Simulation summary

Compound	Symmetry	Functional	Result
RuIr2Ga4	I4/mmm	r2SCAN	Im ε_inter at ħω = 0.5 eV 59; Im ε_inter at ħω = 0.75 eV 45; Im ε_inter at ħω = 1 eV 42; Im ε_inter at ħω = 1.25 eV 25; Im ε_inter at ħω = 1.5 eV 14; Im ε_inter at ħω = 2 eV 29
La2Rh2In	P4/mbm, #127	r2SCAN	Im ε_inter at ħω = 0.5 eV 90; Im ε_inter at ħω = 0.75 eV 54; Im ε_inter at ħω = 1 eV 42; Im ε_inter at ħω = 1.25 eV 33; Im ε_inter at ħω = 1.5 eV 29; Im ε_inter at ħω = 2 eV 20
Y2Ga2Al3	C2/m, #12	r2SCAN	Im ε_inter at ħω = 0.5 eV 63; Im ε_inter at ħω = 0.75 eV 46; Im ε_inter at ħω = 1 eV 32; Im ε_inter at ħω = 1.25 eV 30; Im ε_inter at ħω = 1.5 eV 30; Im ε_inter at ħω = 2 eV 27
NaVSe2	R-3m, #166	r2SCAN	Im ε_inter at ħω = 3 eV 5.9; Im ε_inter at ħω = 5 eV 6.1
ZrNiAs	P63/mmc	r2SCAN	Im ε_inter at ħω = 3 eV 15; Im ε_inter at ħω = 5 eV 12
Ni7Cu	Fm-3m	r2SCAN	Im ε_inter at ħω = 3 eV 9.6; Im ε_inter at ħω = 5 eV 3.9
Hf2Pd5Pt5	C2/m	r2SCAN	Im ε_inter at ħω = 3 eV 19; Im ε_inter at ħω = 5 eV 8.8
La2NiZn7	P-4m2, #115	r2SCAN	Im ε_inter at ħω = 0.5 eV 94; Im ε_inter at ħω = 0.75 eV 56; Im ε_inter at ħω = 1 eV 38; Im ε_inter at ħω = 1.25 eV 28; Im ε_inter at ħω = 1.5 eV 19; Im ε_inter at ħω = 2 eV 14
ScHfInAl	P4mm	r2SCAN	Im ε_inter at ħω = 3 eV 15; Im ε_inter at ħω = 5 eV 11
Fe6GaSi	P4/mmm	r2SCAN	Im ε_inter at ħω = 0.5 eV 50; Im ε_inter at ħω = 0.75 eV 34; Im ε_inter at ħω = 1 eV 45; Im ε_inter at ħω = 1.25 eV 40; Im ε_inter at ħω = 1.5 eV 35; Im ε_inter at ħω = 2 eV 28
Ga2TaNb2S6	R32, #155	r2SCAN+rVV10	Im ε_inter at ħω = 3 eV 12; Im ε_inter at ħω = 5 eV 14
Mg2CoAuN	P4/mmm, #123	r2SCAN	Im ε_inter at ħω = 0.5 eV 10; Im ε_inter at ħω = 0.75 eV 8.2; Im ε_inter at ħω = 1 eV 24; Im ε_inter at ħω = 1.25 eV 47; Im ε_inter at ħω = 1.5 eV 33; Im ε_inter at ħω = 2 eV 19
BiCoRuO6	P312, #149	r2SCAN+U	Im ε_inter at ħω = 3 eV 5.8; Im ε_inter at ħω = 5 eV 6.3
Ir4Zn5Ga	C2/m, #12	r2SCAN	Im ε_inter at ħω = 3 eV 11; Im ε_inter at ħω = 5 eV 7.2
Y3Ni2Zn9	Immm, #71	r2SCAN	Im ε_inter at ħω = 0.5 eV 100; Im ε_inter at ħω = 0.75 eV 58; Im ε_inter at ħω = 1 eV 49; Im ε_inter at ħω = 1.25 eV 32; Im ε_inter at ħω = 1.5 eV 22; Im ε_inter at ħω = 2 eV 14
Y2NbRu5B2	P4/mbm, #127	r2SCAN	Im ε_inter at ħω = 0.5 eV 83; Im ε_inter at ħω = 0.75 eV 46; Im ε_inter at ħω = 1 eV 29; Im ε_inter at ħω = 1.25 eV 19; Im ε_inter at ħω = 1.5 eV 16; Im ε_inter at ħω = 2 eV 20